DFT results

When the etch step (*Ge)(*GeH)2Ge• + CHF3(g) → (*Ge)(*GeH)2GeF + CHF2(g) (the dangling bond taking F from CHF3) on Ge(110), with one H on each top Ge atom (1.36 nm² cell) is calculated with rev-vdW-DF2//r2SCAN+rVV10 (remark: r2SCAN+rVV10 missed its lab check on barriers; semilocal DFT tends to lower or remove radicals' barriers), the forward barrier from the adsorbed state is 1.22 eV, the transition-state energy relative to the separated reactants is 1.05 eV, the reverse activation energy relative to the adsorbed products is 0.52 eV and the ΔE_overall (maximum of later-state minus earlier-state energy, incl. desorption) is 1.22 eV. We ran RPBE//r2SCAN+rVV10 on the reaction O-Ti(OEt)3* + H2O → O-Ti(OH)(OEt)2* + EtOH (co-reactant's ligand exchange; following O-H* + Ti(OEt)4 → O-Ti(OEt)3* + EtOH; the grafted Ti is bonded to one O and one OH of the surface) on hydroxylated (001) surface of anatase TiO2, bearing 4.7 terminal OH groups per square nanometre (1.28 nm² simulation cell) (remark: r2SCAN+rVV10 missed its lab check on barriers) and found that its E_a (relative to the adsorbed state) is 0.46 eV, its transition-state energy relative to the separated reactants is 0.68 eV, its reverse activation energy from the adsorbed products is 0.94 eV and its ΔE‡_overall, largest rise from any state to a subsequent one, desorption step included is 0.68 eV. When the etch step (*O)3SiF + HF(g) → (*O)2SiF2 + *OH (HF breaking the Si-O back bond, with a neighbouring group of the surface as the proton's relay) on α-cristobalite SiO2(101) with 4.9 NH2 per nm² (lateral cell size: 1.63 nm²) is calculated with r2SCAN+rVV10 (remark: this method missed its lab check on barriers; the surface is metastable, as it has a lower form), the forward barrier from the adsorbed state is 1.11 eV, the transition-state energy relative to the separated reactants is 0.43 eV and the reverse activation barrier is 0.83 eV. We ran rev-vdW-DF2//r2SCAN+rVV10 on the ligand transfer F* + AlCl(CH3)2 → CH3* + AlFCl(CH3), which hands CH3 to a top In atom (originally bonded to 6 F; already with 1 CH3 in place of as many F) on (01-12)-oriented InF3 surface (in-plane supercell area: 1.17 nm2) (remark: r2SCAN+rVV10 missed its lab check on barriers; a higher saddle may lie on the way; a lower path may exist; the barrier may be largely the molecule's release from another site) and found that its activation energy E_a, referenced to the adsorbed state is 2.53 eV and its transition-state energy relative to the separated reactants is 0.39 eV. When the etch step *InCl + Cl2(g) → *InCl-Cl + Cl (on 1 As), where Cl is shared with In (Cl2 splitting its Cl-Cl bond; once the site has reacted with 1 Cl2) on bare (110) facet of InAs (in-plane supercell area: 1.57 nm2) is calculated with HSE06-D3(BJ)//r2SCAN+rVV10 (remark: not checked against measurements; a barrierless path may exist; a higher saddle may lie on the way; a lower path may exist; the saddle covers only a later part of the step), the E_a from the initial state of the path is 0.57 eV and the transition-state energy relative to the separated reactants is -2.19 eV. When the reaction O-SnMe(NMe2)2* + H2O → O-SnMe(NMe2)(OH)* + HNMe2 (co-reactant's ligand exchange; following O-H* + SnMe(NMe2)3 → O-SnMe(NMe2)2* + HNMe2; the grafted Sn is bonded to one O of the surface) on bixbyite In2O3(111) with a bridging hydroxyl coverage of 3.4 OH/nm² (1.78 nm² simulation cell) is calculated with RPBE//r2SCAN+rVV10 (remark: r2SCAN+rVV10 missed its lab check on barriers; the barrier may be largely the molecule's release from another site), the E_a (relative to the adsorbed state) is 0.53 eV, the transition-state energy relative to the separated reactants is 0.33 eV, the reverse activation energy from the adsorbed products is 0.55 eV and the ΔE‡_overall, largest rise from any state to a subsequent one, desorption step included is 0.53 eV. We ran rev-vdW-DF2//r2SCAN+rVV10 on the reaction Ga(CH3)2* + H* → GaCH3* + CH4(g) (elimination from an adsorbed fragment; the group's CH3 leaves with the other site's H, and its Ga atom bonds to that site) at the two atoms of one dimer (Si-Ga(CH3)2 and Si-H) on otherwise saturated H/Si(001)-(2×1) surface (computational cell spanning 2.36 nm^2) (remark: not checked against measurements) and found that its barrier height ΔE‡ is 1.84 eV and its reverse activation energy relative to the adsorbed products is 1.17 eV. When the etch step (*N)2(*NH)Si(NH2) + HI(g) → (*N)2(*NH)SiI + NH3(g) (HI replacing NH2) on β-Si3N4(0001) with 6.0 NH2 and 6.0 NH per nm² (1.50 nm² cell) is calculated with rev-vdW-DF2//r2SCAN+rVV10 (remark: r2SCAN+rVV10 missed its lab check on barriers; a higher saddle may lie on the way; the saddle covers only a later part of the step; the saddle may be that of another motion), the activation energy E_a, referenced to the adsorbed state is 1.79 eV.